DFT results

LaPtBiO6 [P312] by DFT (r2SCAN) (remark: without LO-TO splitting) → top optical phonon 649 cm-1
MgNi2In [P63/mmc, #194] by SevenNet-0 (machine-learned potential) (remark: without LO-TO splitting) → top optical phonon 272 cm-1
ordered Sr0.5Ca0.5O [I41/amd, #141], uniaxial strain ε = -1.5% along [110] by r²SCAN+D3(BJ)-ATM (remark: without LO-TO splitting) → top optical phonon 362 cm-1
Sc3In2GaN6 [P3m1, #156] by PET-OMat-S (machine-learned potential) (remark: without LO-TO splitting) → top optical phonon 635 cm-1
Ta2W2Mo [I4mm], +3% uniaxial strain along [100] by SevenNet-l3i5 (machine-learned potential) (remark: without LO-TO splitting) → top optical phonon 200 cm-1
GaAl2As3 [Immm, #71] by DFT (LDA) (remark: without LO-TO splitting) → top optical phonon 247 cm-1
CdAl4P4Te [R3m, #160], ε = +2% along [11-20], all other strain components zero by SevenNet-0 (machine-learned potential) (remark: without LO-TO splitting) → top optical phonon 406 cm-1
KNaAsH [P3m1, #156] by DFT (PBEsol) (remark: without LO-TO splitting) → top optical phonon 1864 cm-1
Cu2In4SbAsTe4 [C222, #21] by PET-MAD-S 1.6 (machine-learned potential) (remark: without LO-TO splitting) → top optical phonon 206 cm-1
RbAgF2 [R-3m, #166] by PET-MAD-S 1.6+D3(BJ) (machine-learned potential) (remark: without LO-TO splitting) → top optical phonon 490 cm-1
CsRbMg2As2 [P4mm, #99] by DFT (PBEsol) (remark: without LO-TO splitting) → top optical phonon 285 cm-1
full-Heusler TiPd2Sn by PBEsol+D3(BJ)-ATM (remark: without LO-TO splitting) → top optical phonon 190 cm-1
SrZn2Bi2 [P-3m1, #164] by HSE12s (remark: without LO-TO splitting) → top optical phonon 146 cm-1
Lu4PAsBi2 [P2/m] by DFT (PBEsol) (remark: without LO-TO splitting) → top optical phonon 265 cm-1
Hf3TiRh4P4 [P-43m, #215], in the unit cell of Hf3TiRh4As4 by DFT (r2SCAN) (remark: without LO-TO splitting) → top optical phonon 281 cm-1
Cu2InGaSe2Te2 [C2, #5], under biaxial strain of +1.5% in the (001) plane by PET-OMAD-S (machine-learned potential) (remark: without LO-TO splitting) → top optical phonon 202 cm-1